Simulation summary

hybrid DFT (HSE06) predicts that tungsten on the gallium site with added hydrogen near the interface of a-SiO₂ on a-InGaZnO₄ (2.7 Å from interface 1 on the amorphous InGaZnO₄ side) (remark: one site in one model; includes a wider rearrangement of the stack; an unsure charge correction; the passivant doesn't stay bonded at the defect; its depth differs with its charge; not checked against measurements) has an E_b (positive if bound) vs. interstitial H 6.0 Å into amorphous InGaZnO₄, E_F at the valence band maximum of amorphous InGaZnO₄ of -0.12 eV, a H binding energy relative to interstitial H 6.0 Å into a-InGaZnO₄, positive if bound, E_F at midgap of a-InGaZnO₄ of -0.12 eV and an E_B, positive when bound, relative to interstitial H 6.0 Å deep in amorphous InGaZnO₄, E_F = E_CBM of amorphous InGaZnO₄ of -0.12 eV.